MACE-MPA-0 (machine-learned potential) gives Ta5Nb2C7 (R-3m, #166) a shear modulus (Hill average) of 204.8 GPa, a Young's modulus (Hill average) of 518.5 GPa, an elastic constant C11 of 631.0 GPa, an elastic constant C12 of 222.0 GPa, an elastic constant C13 of 255.4 GPa and an elastic constant C33 of 596.7 GPa. SevenNet-0 (machine-learned potential) gives Sr2Cu3AuSn4 (P1, #1) a shear modulus (Hill average) of 15.25 GPa, a Young's modulus (Hill average) of 41.89 GPa, a highest zone-centre vibration of the computed cell of 177.5 cm⁻¹, an energy of mixing from SrCu2Sn2 and SrAu2Sn2 in the C2/m structure of 0.739 meV/atom, a Poisson's ratio (Hill average) of 0.374 and a longitudinal speed of sound in a polycrystal of 3.214 km/s. SevenNet-l3i5 (machine-learned potential) predicts that Cu2ZnAlGa (Fmm2, #42) has a shear modulus (Hill average) of 23.41 GPa, a Young's modulus (Hill average) of 64.99 GPa, a highest zone-centre vibration of the computed cell of 319.2 cm⁻¹, an energy of mixing from Cu2ZnAl2 and Cu2ZnGa2 in the Pmmn structure of -0.598 meV/atom, a Poisson's ratio (Hill average) of 0.388 and a longitudinal speed of sound in a polycrystal of 4.459 km/s. SevenNet-l3i5 (machine-learned potential) gives MgLa2P2 (P4/mbm, #127) a shear modulus (Hill average) of 25.27 GPa, a Young's modulus (Hill average) of 67.27 GPa, an elastic constant C11 of 86.70 GPa, an elastic constant C12 of 45.01 GPa, an elastic constant C13 of 54.29 GPa and an elastic constant C33 of 134.3 GPa. MACE-MPA-0 (machine-learned potential) predicts that Mg2RhCoSb2 (Ibam) has a shear modulus (Hill average) of 26.15 GPa, a Young's modulus (Hill average) of 69.96 GPa, a Poisson's ratio (Hill average) of 0.338, a longitudinal speed of sound in a polycrystal of 4.013 km/s, a transverse speed of sound in a polycrystal of 1.988 km/s and an elastic Debye temperature of 249.0 K. PET-MAD-S 1.6 (machine-learned potential) predicts that FrAu3Se2 (C2/m, #12) has a shear modulus (Hill average) of 6.17 GPa, a Young's modulus (Hill average) of 15.80 GPa, a Poisson's ratio (Hill average) of 0.281, a longitudinal speed of sound in a polycrystal of 1.545 km/s, a transverse speed of sound in a polycrystal of 0.853 km/s and an elastic Debye temperature of 89.37 K. SevenNet-l3i5 (machine-learned potential) predicts that Mg4Ag3Ge (R-3m, #166) has a shear modulus (Hill average) of 9.17 GPa, a Young's modulus (Hill average) of 26.25 GPa, an elastic constant C11 of 85.78 GPa, an elastic constant C12 of 56.80 GPa, an elastic constant C13 of 50.45 GPa and an elastic constant C33 of 87.23 GPa. MACE-MPA-0 (machine-learned potential) gives hexagonal NiTe a shear modulus (Hill average) of 35.33 GPa, a Young's modulus (Hill average) of 94.08 GPa, an elastic constant C11 of 145.7 GPa, an elastic constant C12 of 79.51 GPa, an elastic constant C13 of 62.78 GPa and an elastic constant C33 of 137.8 GPa. MACE-MPA-0 (machine-learned potential) predicts that Sc5P4O (I4) has a shear modulus (Hill average) of 67.54 GPa, a Young's modulus (Hill average) of 159.1 GPa, an elastic constant C11 of 207.5 GPa, an elastic constant C12 of 49.10 GPa, an elastic constant C13 of 16.91 GPa and an elastic constant C33 of 169.6 GPa. SevenNet-l3i5 (machine-learned potential) predicts that RuIrO4 (Cmmm) has a shear modulus (Hill average) of 73.59 GPa, a Young's modulus (Hill average) of 201.4 GPa, a Poisson's ratio (Hill average) of 0.369, a longitudinal speed of sound in a polycrystal of 6.258 km/s, a transverse speed of sound in a polycrystal of 2.855 km/s and an elastic Debye temperature of 431.4 K. SevenNet-0 (machine-learned potential) predicts that TiMoSn (I4/mmm, #139) has a shear modulus (Hill average) of 20.95 GPa, a Young's modulus (Hill average) of 59.41 GPa, an elastic constant C11 of 157.4 GPa, an elastic constant C12 of 87.96 GPa, an elastic constant C13 of 113.0 GPa and an elastic constant C33 of 140.2 GPa. PET-OMat-S (machine-learned potential) gives ordered Al0.5In0.5P0.25As0.25Sb0.5 (Amm2, #38) a shear modulus (Hill average) of 27.13 GPa, a Young's modulus (Hill average) of 69.13 GPa, a highest zone-centre vibration of the computed cell of 343.9 cm⁻¹, an energy of mixing from Al4PAsSb2 and In4PAsSb2 in the Amm2 structure of 12.07 meV/atom, a Poisson's ratio (Hill average) of 0.274 and a Vickers hardness (empirical estimate) of 4.096 GPa. MACE-MPA-0 (machine-learned potential) predicts that Cs2In2As2O (C2/m) has a shear modulus (Hill average) of 14.76 GPa, a Young's modulus (Hill average) of 36.79 GPa, a Poisson's ratio (Hill average) of 0.246, a longitudinal speed of sound in a polycrystal of 2.925 km/s, a transverse speed of sound in a polycrystal of 1.698 km/s and an elastic Debye temperature of 179.3 K. PET-OMat-S (machine-learned potential) gives Ti3FeCoZn (I4/mmm, #139) a shear modulus (Hill average) of 55.82 GPa, a Young's modulus (Hill average) of 147.6 GPa, a highest zone-centre vibration of the computed cell of 312.0 cm⁻¹, a Poisson's ratio (Hill average) of 0.322, a longitudinal speed of sound in a polycrystal of 5.747 km/s and a transverse speed of sound in a polycrystal of 2.943 km/s. MACE-MPA-0 (machine-learned potential) predicts that Sc3RuCoAl2Ga2 (Pm, #6) has a shear modulus (Hill average) of 56.68 GPa, a Young's modulus (Hill average) of 144.3 GPa, a highest zone-centre vibration of the computed cell of 308.6 cm⁻¹, an energy of mixing from Sc3RuCoGa4 and Sc3RuCoAl4 in the P-6 structure of -22.18 meV/atom, a Poisson's ratio (Hill average) of 0.273 and a longitudinal speed of sound in a polycrystal of 5.777 km/s. SevenNet-0 (machine-learned potential) predicts that VCr3Rh20 (Fmm2, #42) has a shear modulus (Hill average) of 51.29 GPa, a Young's modulus (Hill average) of 143.7 GPa, a highest zone-centre vibration of the computed cell of 224.6 cm⁻¹, an energy of mixing from CrRh5 and VRh5 in the P-62m structure of 3.286 meV/atom, a Poisson's ratio (Hill average) of 0.401 and a longitudinal speed of sound in a polycrystal of 5.259 km/s.